DFT results

amorphous indium-gallium oxide (1:2 In:Ga), O atom (bonded to 2 In and 1 Ga; 2.47 Å from the defect) at an O vacancy holding one H (charge +1; as H on metal; the missing O was bonded to 1 In and 2 Ga; nearest metals Ga at 1.8 Å, Ga at 1.9 Å, In at 2.1 Å, Ga at 3.0 Å and Ga at 3.3 Å)
functional: r2SCAN meta-GGA
remark: such values missed their lab check; a learned potential made the glass
quadrupole coupling C_Q of ¹⁷O: 6.09 MHz
field-gradient asymmetry η: 0.38

amorphous Ga-Zn oxide (Ga:Zn = 2:1), O atom (bonded to 2 Ga and 1 Zn at 1.82 to 2.11 Å), defect-free, quenched sample 3
functional: LAK on r²SCAN geometries
remark: such values missed their lab check; a learned potential made the glass
quadrupole coupling C_Q of ¹⁷O: 5.27 MHz